1. O vacancy plus S close to the interface between orthorhombic-phase Hf0.5Zr0.5O2(100) and amorphous SiO2, 0.3 Å beyond interface 1, inside orthorhombic Hf0.5Zr0.5O2: HISS (remark: one site in one model; a metastable level in HSE06; includes a wider rearrangement of the stack; the same calculation in HSE06 missed its lab check) transition level above valence band of orthorhombic Hf0.5Zr0.5O2 (+3/+2) 1.91 eV